Calculated properties

compound & symmetry & system & functional & remark & result \\
\hline
yavapaiite-type SrGeP$_2$O$_8$ & #12 & - & r2SCAN+D3(BJ)-ATM & - & calculated band gap 5.26 eV \\
Ga$_3$Al$_3$P$_2$Sb$_4$ & #156 & lattice fixed to that of Ga$_3$Al$_3$P$_2$As$_4$ & HSE06 hybrid DFT & doubtful & calculated smallest direct gap 0.308 eV \\